Calculated properties

clean (110) facet of W, reaction Mo(NtBu)2(NMe2)2 → Mo(NtBu)2(NMe2)* + NMe2* (Mo(NtBu)2(NMe2)2 = bis(tert-butylimido)bis(dimethylamido)molybdenum) at a full inhibitor layer of bis(dimethylamino)dimethylsilane (bound by SiMe2(NMe2)2 → SiC4H12N* + C2H6N*; 1.3 per nm²), simulation cell cross-section 1.48 nm² by r2SCAN+rVV10 (remark: the inhibitors move aside, over an unknown barrier) => Bader partial charge on the reacting W atom in the transition-state structure 0.20 e, Bader partial charge on the reacting Mo atom in the transition-state structure 1.94 e, Bader partial charge on the reacting N atom in the transition-state structure -1.14 e